Te-substituted 4H-SiC (P63mc, dopant concentration 7.6×10²⁰ cm⁻³, 1.56% of C positions) (periodic array of neutral dopants, site beside 4 Si (hexagonal), at the undoped r2SCAN lattice, site symmetry m) was studied in r2SCAN (remark: not checked against measurements; another form is close in energy, and other methods may prefer it), where its avg. NN bond length at the Te atom equals 2.382 Å, its shortest nearest-neighbour bond length at the tellurium atom equals 2.343 Å, its longest bond distance from Te to its first coordination shell equals 2.492 Å, its magnitude of the Te off-centring from the lattice site equals 0.16 Å, its average first-shell distance around the replaced atom in the undoped lattice equals 1.886 Å and its mean Δa/a0 (free cell) equals 0.551 %.
Te-substituted InSb (F-43m, 1.56% Te occupancy on the Sb site, 2.3×10²⁰ cm⁻³) (periodically repeated neutral dopants, r2SCAN+rVV10 lattice constants of the pristine host, site symmetry -43m) was studied in r2SCAN (remark: not checked against measurements), where its avg. NN bond length at the Te atom equals 2.936 Å, its magnitude of the Te off-centring from the lattice site equals 0.00 Å and its average first-shell distance around the replaced atom in the undoped lattice equals 2.824 Å.